With PET-MAD-S 1.6 (machine-learned potential), we obtain for Ge3Si [P-4m2, no. 115] an E_f of 0.00 eV/atom.
With MACE-MPA-0 (machine-learned potential), we obtain for lead indium tantalate [P4/mmm, no. 123] an E_f of -1.95 eV/atom.
With PBE+U, we obtain for F6MgNaNi [P-31c, no. 163] an E_f of -2.78 eV/atom.
With vdW-DF-cx, we obtain for GeHf3Si3Ta [Pm, no. 6] (remark: doubtful: the cells may differ in a second way, such as a distortion that only some of them made, so their differences needn't come from the stated change) an E_f of -0.69 eV/atom.
With SevenNet-0 (machine-learned potential), we obtain for N2WZr [P-6m2, no. 187] an E_f of -0.74 eV/atom.
Calculations on AuGe2In2Pt [R-3m, no. 166] with SevenNet-l3i5 (machine-learned potential) yield an E_f of -0.26 eV/atom.
Calculations on Hg4Se5Zn [R3m, no. 160] with PET-MAD-S 1.6 (machine-learned potential) yield an E_f of -0.36 eV/atom.
Calculations on CoGaNd [Pnma, no. 62] with DFT (PBE) yield an E_f of -0.41 eV/atom.
With r2SCAN meta-GGA, we obtain for Ru2TiW [P4/mmm, no. 123] an E_f of -0.30 eV/atom.
Calculations on boron nitride [P-6m2, no. 187] (WC-type input structure) with PET-OMat-S (machine-learned potential) (remark: doubtful: it includes the strain energy of another functional's geometry) yield an E_f of 1.26 eV/atom. In the lab, BN (hexagonal, P63/mmc) shows a formation enthalpy of -60.7 kcal/mol (298 K, combustion calorimetry).
With DFT (PBE), we obtain for B2 NbRu an E_f of -0.17 eV/atom.
With r2SCAN meta-GGA, we obtain for CdSb2Si [P4/mmm, no. 123] (remark: doubtful: it includes the strain energy of another functional's geometry) an E_f of 0.46 eV/atom.
Calculations on Al4As2Ga3N5 [R3m, no. 160] with r2SCAN meta-GGA (remark: doubtful: it includes the strain energy of another functional's geometry) yield an E_f of -0.90 eV/atom.
Calculations on Zr2NbCN2 [Imm2] with LAK yield an E_f of -1.38 eV/atom.
With PET-OMAD-S (machine-learned potential), we obtain for B2InN3 [C2/m, no. 12] (remark: doubtful: it includes the strain energy of another functional's geometry) an E_f of -0.45 eV/atom.
Calculations on a sheet of TiSSe with PET-OMat-S (machine-learned potential) yield an E_f of -1.21 eV/atom.
Calculations on AsBGaSb [P3m1, no. 156] with SevenNet-l3i5 (machine-learned potential) yield an E_f of 0.14 eV/atom.
Calculations on magnesia [R-3m, no. 166] with DFT (PBE) yield an E_f of -2.67 eV/atom. In experiments on MgO (NaCl type, Fm-3m), the formation enthalpy is -601.7 kJ/mol (298 K).
Calculations on niobium phosphide [Fm-3m, no. 225] with DFT-LDA yield an E_f of -0.71 eV/atom.
With r²SCAN+rVV10, we obtain for F4In2Ni [I4/mmm, no. 139] (remark: not the ground state) an E_f of -1.94 eV/atom.
With PET-OMAD-S (machine-learned potential), we obtain for K2P4S7 [C2/c, no. 15] an E_f of -0.47 eV/atom.
Calculations on Sr2HfRuO6 [P4/mcc] with LAK (remark: doubtful: it includes the strain energy of another functional's geometry) yield an E_f of -2.88 eV/atom.
With DFT (PBE), we obtain for HfMgO8Ta2 [P2, no. 3] an E_f of -3.06 eV/atom.
Calculations on CO6Sn2 [C222, no. 21] with PBEsol+D3(BJ) yield an E_f of -1.12 eV/atom.
Calculations on Ge2S5SiSn [Cm, no. 8] with RPBE (remark: doubtful: it includes the strain energy of another functional's geometry) yield an E_f of -0.19 eV/atom.
Calculations on chromous chloride [Pnn2, no. 34] with DFT (PBEsol) yield an E_f of -0.95 eV/atom. In experiments on CrCl2 (Pnnm), the formation enthalpy is -402 kJ/mol.
Calculations on AlInSb2 [Pmm2, no. 25] with DFT (PBE) yield an E_f of 0.07 eV/atom.
Calculations on TiPtTe4 [P2/m] with PBE+D3(BJ) yield an E_f of -0.43 eV/atom.
With SevenNet-0 (machine-learned potential), we obtain for AsIn3PSb [Cm, no. 8] an E_f of -0.17 eV/atom.
Calculations on C8Si7Sn [Pm, no. 6] with PET-OMAD-S (machine-learned potential) yield an E_f of -0.08 eV/atom.
With PBE+D3(BJ), we obtain for BiSb3Pb4O14 [R-3m] (remark: doubtful: it includes the strain energy of another functional's geometry) an E_f of -0.99 eV/atom.
With DFT (PBEsol), we obtain for CuZnZr6 [Pm-3, no. 200] an E_f of -0.09 eV/atom.